At the r²SCAN+rVV10 level, TiF4 on H-covered Ru(0001) (θ_H = 1 ML, fcc hollows) (coverage 0.99 per nm², intact) (remark: not checked against measurements) shows an adsorption energy E_ads (negative = exothermic) of -0.33 eV.

At the r²SCAN+rVV10 level, one Ir atom on free-standing pristine monolayer 1H-MoTe2 (remark: not checked against measurements) shows a trans-sheet penetration energy barrier measured from the deepest adsorption or binding site of 2.27 eV.

At the DFT (r2SCAN) level, polar orthorhombic (Pca21) Hf0.5Zr0.5O2 with Pb on 3.12% of the cation sites and compensating vacancies on 1.56% of the O sites (stress-free, one quasi-random Zr16Hf15PbO63 cell, uniform polarization reversal with the polar and spacer layers swapping roles) (remark: the same calculation in r2SCAN+rVV10 missed its lab check; another path to the same state is lower; real films switch at far lower fields) shows an Ec (intrinsic, max. path slope, forward) of 12.2 MV/cm and an intrinsic coercive field from the maximum slope of the switching path, backward of 10.8 MV/cm.

At the B2GP-PLYP-D3(BJ)//ωB97X-D3(BJ) level, gaseous ReH2 (name: rhenium dihydride) (remark: not checked against measurements; a ground state's spin is unsure; spin-contaminated) shows an IE_v of 8.86 eV.

According to PBEsol + Boltzmann transport with electron-phonon scattering, B2 PdAl in Pm-3m (remark: the same calculation in r2SCAN missed its lab check) has a phonon contribution to the electrical resistivity at 295 K of 7.68 μΩ-cm and an electron mean free path λ at 295 K, from the ρλ product and the phonon-limited resistivity of 10.4 nm.

According to r²SCAN+rVV10//rev-vdW-DF2, the O2 adsorbate on the N/Ti-terminated TiN(100) facet (remark: the same calculation in rev-vdW-DF2 missed its lab check) has an E_ads (negative if bound) of -3.20 eV and a formation energy (reference species: H2O(g), H2(g)) of 1.77 eV.

According to PBE0-D3(BJ)//ωB97X-D3(BJ), the gas-phase dissociative electron attachment e⁻ + AlMe3(AsH3) → AlMe2(AsH3)⁻ + CH3 (remark: not checked against measurements) has a thermochemical threshold at 0 K of 2.71 eV.

At the ωB97M-V//ωB97X-D3(BJ) level, the gas-phase dissociation SnH3(tBu) → SnH3 + tBu (remark: not checked against measurements) shows a BDE(0 K) of 2.48 eV.